Calculated properties

Task: estimate the DD-PBE0 on HSE06 geometries result for a nearest-neighbor Ge_Al–C_O pair in alpha-Al2O3 (charge 0, spin 1/2, about C1 symmetry, nucleus: Al with 5 O at 1.85 to 2.03 Å and 1 C at 2.00 Å, 2.0 Å from the atom with the most spin).
Answer: quadrupole coupling eQVzz/h of ²⁷Al -10.8 MHz and net spin on the atom (in its Voronoi cell) 0.022 electrons

Task: estimate the PBEsol on HSE06 geometries result for Zr on Al's site next to interstitial H in wurtzite AlN [P63mc] (charge -1, spin 1/2, about Cs symmetry, nucleus: Al with 4 N at 1.83 to 1.91 Å, 5.31 Å from the atom with the most spin) (remark: the sign means little, as η is near 1).
Answer: quadrupole coupling eQVzz/h of ²⁷Al -3.58 MHz